First-principles data

DD-r2SCAN predicts that C on La's site in hexagonal La2O3 (P-3m1) (net spin 1 μB at charge +2 and 0 μB at charge +1) (remark: the same atoms are lower as another defect; from an extrapolated curve; such barriers missed their lab check, and real ones can be far lower) has a Marcus electron-capture barrier, q = +2 of 2.46 eV.
r2SCAN+rVV10 gives a single Ti adatom on graphene with its in-plane lattice constant expanded by 1.5% in both directions (remark: this method missed its lab check on barriers) a lowest hopping diffusion barrier of 0.381 eV.
HSE06 on r2SCAN geometries gives an O atom (bonded to 1 Ga and 3 Zn; 2.99 Å from the defect) at interstitial H (charge -1; as a hydroxyl; nearest metals Zn at 2.3 Å, Zn at 2.5 Å, Ga at 2.6 Å, Ga at 2.6 Å and Zn at 2.7 Å) in amorphous In-Ga-Zn oxide (In:Ga:Zn = 1:3:6) (remark: such values missed their lab check; a learned potential made the glass; it may ionize in a larger cell; metals trap two of the electrons, and in HSE06 such forms are almost never as stable as charge +1) a ¹⁷O NMR quadrupolar coupling parameter C_Q of 2.78 MHz.
RPBE on rescaled r2SCAN geometries predicts that a free-standing 1.36 nm diameter [110] nanowire of Al3Zr (I4/mmm) (D023 structure, 48 atoms per repeat, as Al36Zr12) (remark: functionals differ widely on its moments; its moments gain little, and may vanish with more k-points) has a g(E_F), electronic density of states per atom at the Fermi level of 0.589 states/(eV atom).
HSE06 on r2SCAN geometries predicts that an O atom (bonded to 2 In and 1 Zn; to 2 In and 2 Zn without the defect; 3.09 Å from the defect) at an O vacancy (charge +2; the missing O was bonded to 2 In and 2 Zn; nearest metals In at 2.3 Å, In at 2.5 Å, Zn at 2.5 Å, Zn at 2.7 Å and Zn at 2.8 Å) in In-Ga-Zn oxide (amorphous, 5:1:3 metal atomic ratio) (remark: such values missed their lab check; a learned potential made the glass; includes a lasting rearrangement of the glass) has a ¹⁷O NMR quadrupolar coupling parameter C_Q of 4.47 MHz.
ωB97M-V/C-PCM//B3LYP-D4 predicts that hydrolytic cleavage of the silicon–oxygen bond of the low-k organosilicate model compound Si(CH₃)F₂-OSiH₃ by H₃O⁺ in aqueous acid (extra explicit waters: 3, etchant: 1 M, mechanism: associative) (remark: this method missed its lab check; the change with temperature is unreliable; probably too high, as the hydronium must stay beside the bond) has a log10 k (Eyring, per bond, k in s⁻¹, 80 °C, 1 M etchant) of -4.9 and a log10 k (Eyring, per bond, k in s⁻¹, 160 °C, 1 M etchant) of -3.6.
r2SCAN with half a core hole predicts that an O atom (neighbours Ga at 1.85 Å (which has 5 O), Ga at 1.86 Å (4 O), Zn at 2.05 Å (5 O), Ga at 2.07 Å (6 O)) in amorphous In-Ga-Zn oxide (In:Ga:Zn = 1:4:1) (defect-free, quenched sample 7, 1 eV broadening, energy scale calibrated to ZnO's measured peak) (remark: such values missed their lab check; a learned potential made the glass) has a leading-edge position of the O K-edge XAS at σ_abs = 0.25 Mb of 533.43 eV, a centre of gravity of the oxygen K-edge X-ray absorption spectrum over 528–548 eV of 539.85 eV, an O K-edge XAS peak position (1st of 5 peaks) of 535.2 eV, a position of the 2nd of 5 oxygen K-edge absorption peaks of 537.3 eV, an O K-edge absorption peak energy (3rd of 5 peaks) of 541.5 eV and a 4th peak energy in O K-XANES (of 5 peaks) of 543.4 eV.
r2SCAN+rVV10 gives a lone Pd atom on unsupported monolayer 1H-MoS₂ with one S vacancy on the upper face, under 6% in-plane biaxial tension (adsorbed from below) an atoms-in-molecules (AIM) charge on Pd of 0.19 e, a μ_Pd (Hirshfeld) of 0.01 μ_B, a net magnetic moment (spin) of 2 μ_B, a minimum Pd–S separation of 2.29 angstrom and a minimum Pd–Mo separation of 2.85 angstrom.